DFT results

Formula	System	Theory	Remark	Coverage-averaged reaction energy, 0 → this coverage [eV]
restructured amorphous Si$_3$N$_4$ surface bearing NH$_2$ and NH following exchange of 0.9 NH$_2$ per nm² for fluorine	reaction NH2(surface) + HF(g) → F(surface) + NH3(g), periodic surface cell, 1.16 nm² in area	r²SCAN+rVV10	not checked against measurements; its edge-sharing tetrahedra may be unusually reactive; one patch of a glass that a learned potential made	-1.09
N-covered Cu(111) at a coverage of 13.7 N atoms/nm², starting from the clean surface	reaction N(g) → N(surface), periodic surface cell, 0.66 nm² in area	r²SCAN+rVV10	this method missed its lab check; a rebuilt layer, which a real surface needn't reach	-3.83